DFT results

* Sn2GeSiO8 (C2, no. 5): MACE-MPA-0 (machine-learned potential) B0 17 GPa
* hcp Ni (P63/mmc): DFT-PBEsol B0 226 GPa; vs measured: Ni (fcc, Fm-3m): bulk modulus = 188 GPa (0 K)